formula & space group & case & method & electron work function [eV] \\
\hline
MnAl & - & (100) film, about 8 Å thick (on the ordered crystal's own axes) & DFT (PBEsol) & 4.71 \\
NbV₂Ga₂ & - & film with its surfaces parallel to the (001) planes, ~10 Å slab cut parallel to {110} of the tetragonal parent structure, with W occupying the outermost V sites & DFT (PBEsol) & 4.57 \\
(112̄0) Ti₂PdN surface & R3̄m, rhombohedral & 4.4 Å thick layer & r2SCAN meta-GGA & 3.64 \\
CdCoOS & - & film with its surfaces parallel to the (100) planes, roughly 11 angstroms thick, using the ordered phase's crystallographic axes & BEEF-vdW & 4.85 \\